Computed values

formula & functional & remark & log10 of the compensating charge density in cm⁻³ \\
\hline
10^19.9 cm⁻³ Ga-doped germanium grown at a temperature of 850 °C & HSE (25% exact exchange in Si, 33% in Ge) defect energies with mass action & an upper limit & 12 \\